DFT results

formula	space group	method	remark	near-Fermi-level density of states (DOS, window half-width ≈ 0.2 eV) [states/eV per atom]
Pd2In3	P-3m1	MS2	doubtful: the average over energy may be far from the value at the Fermi level itself, and can even change the other way	0.279